Computed values

2H-MoSe2 (space group P63/mmc) with Cl replacing 1% of the Se atoms (3.2×10²⁰ cm⁻³), bulk, neutral dopants in a periodic supercell, pristine r2SCAN+rVV10 lattice constants, 3m site symmetry, SOC neglected by r2SCAN on r2SCAN+rVV10 geometries (remark: the same calculation in HSE06 missed its lab check; another form is close in energy, and other methods may prefer it; the sampled k-points may miss some valleys) => m*_opt (electrons) 0.635 m₀, unscreened free-carrier plasma energy 0.837 eV
P-4m2 InAlP2 doped with 1.4×10²¹ cm⁻³ Si (12.5% of the Al sites), ordered alloy, neutral dopants in a periodic supercell, undoped r2SCAN lattice parameters, without SOC by HSE06 on r2SCAN geometries (remark: this method missed its lab check; the sampled k-points may miss some valleys) => m*_opt (electrons) 0.456 m₀, unscreened free-carrier plasma energy 2.03 eV